{"compound": "InAl2Sb3", "space_group": "P3m1", "method": "DFT (PBEsol)", "unit-cell edge length a [Å]": 4.443, "unit-cell edge length c [Å]": 10.88, "theoretical density [g/cm^3]": 4.765, "mean nearest-neighbour (NN) spacing [Å]": 2.691, "shortest In nearest-neighbour distance [Å]": 2.770, "maximum first-shell In–neighbour separation r_max [Å]": 2.815}
{"compound": "Mg2GeHfO6", "space_group": "Cc", "method": "DFT (PBE)", "theoretical bandgap energy [eV]": 3.11}
{"compound": "Co2AgAl", "space_group": "P-6m2", "method": "DFT (PBE)", "volume [Å^3/atom]": 13.4}
{"compound": "ordered Cd0.6Hg0.2Zn0.2Se", "space_group": "P1", "system": "Cm ordering, 33% unlike pairs", "method": "Stillinger-Weber (force field)", "volume [Å^3/atom]": 26.7}
{"compound": "In5GaN6", "space_group": "P31m", "method": "DFT (PBEsol)", "polycrystalline shear modulus in the Voigt-Reuss-Hill approximation [GPa]": 59.90, "isotropic Young's modulus in the Voigt–Reuss–Hill (VRH) scheme [GPa]": 157.6, "elastic stiffness constant C11 [GPa]": 229.3, "elastic stiffness constant C12 [GPa]": 109.9, "elastic stiffness constant C13 [GPa]": 90.83, "elastic stiffness constant C33 [GPa]": 242.2}
{"compound": "stannite-type copper zinc tin sulfide", "method": "HSE06 hybrid DFT", "theoretical bandgap energy [eV]": 1.20}
{"compound": "scandium tantalate", "space_group": "I-4m2", "method": "MACE-MPA-0+D3(BJ) (machine-learned potential)", "formation enthalpy [eV/atom]": -3.38}
{"compound": "Ga3O4", "space_group": "Fd-3m", "method": "DFT (PBEsol)", "theoretical density [g/cm^3]": 5.887, "mean nearest-neighbour (NN) spacing [Å]": 2.025, "unit-cell edge length a [Å]": 8.511, "first-shell ⟨d⟩ at the Ga site [Å]": 2.027}
{"compound": "B1 aluminum antimonide", "method": "revTPSS", "theoretical bandgap energy [eV]": 0.00, "measured": "AlSb (F-43m): band gap = 1.62 eV (300 K)"}
{"compound": "ordered Al2P0.5Sb0.5Bi", "space_group": "P3m1", "method": "DFT (PBE)", "frequency of the lowest Γ-point optical mode (negative values denote imaginary frequencies) [1/cm]": 27.44}
{"compound": "Nb2Cr2CN", "space_group": "P4mm", "method": "PET-OMat-S (machine-learned potential)", "remark": "without LO-TO splitting", "top zone-centre optical mode [1/cm]": 602}
{"compound": "AlP5N6", "space_group": "P-6m2", "method": "PBE+D3(BJ)", "average DOS within approximately ±0.4 eV of the Fermi level [states/eV per atom]": 0.283}
{"compound": "zincblende Si0.5Ge0.5", "system": "+3.6% (110) biaxial strain", "method": "PET-MAD-S 1.6 (machine-learned potential)", "frequency of the lowest Γ-point optical mode (negative values denote imaginary frequencies) [1/cm]": 377.8}
{"compound": "AlIn2N3", "space_group": "P-3m1", "method": "HSE06 hybrid DFT", "theoretical smallest direct gap [eV]": 2.074}
{"compound": "ordered In0.5Ga0.5Se", "space_group": "R3m", "method": "PBE+D3(BJ)", "compression modulus [GPa]": 29}
{"compound": "MgGeSn4O6", "space_group": "P4mm", "system": "at 1.5 gigapascals", "method": "DFT-LDA", "directionally averaged hole effective mass (harmonic mean) [m_e]": 1.377}
{"compound": "GaAlBN3", "space_group": "P3m1", "method": "HSE06 hybrid DFT", "theoretical bandgap energy [eV]": 4.56}
{"compound": "ordered NiPtGe0.5Si1.5", "space_group": "Pm", "method": "SevenNet-0 (machine-learned potential)", "formation enthalpy [eV/atom]": -0.55}
{"compound": "InGaSTe2", "system": "2D slab", "method": "DFT (PBEsol)", "frequency of the lowest Γ-point optical mode (negative values denote imaginary frequencies) [1/cm]": 32.07}
{"compound": "ordered CdTe0.5Se0.5", "space_group": "Cm", "system": "+3% [010] uniaxial strain", "method": "HSE06@PBE", "theoretical smallest direct gap [eV]": 1.118}
{"compound": "TaNbV", "space_group": "Imma", "method": "DFT (PBE)", "average DOS within approximately ±0.2 eV of the Fermi level [states/eV per atom]": 0.994}
{"compound": "WVSe2Te2", "space_group": "P-6m2", "method": "DFT (PBE)", "largest on-site spin moment [μ_B]": 1.200}
{"compound": "Ta3VS10", "space_group": "Amm2", "method": "AM05", "volume [Å^3/atom]": 27.6}
{"compound": "zinc tungstate", "space_group": "F-43m", "method": "MACE-MPA-0+D3(BJ) (machine-learned potential)", "v_L (polycrystal) [km s⁻¹]": 4.697, "v_t (polycrystal) [km s⁻¹]": 1.542, "Debye temperature from elastic constants [K]": 174.2}